First-principles data

Q: What does r2SCAN meta-GGA give for WCo₁₀B₃ in Fm-3m?
A: The mean Bader basin volume (W) is 13.9 Å³, the mean Bader basin volume (Co) is 10.3 Å³ and the mean Bader basin volume (B) is 7.4 Å³.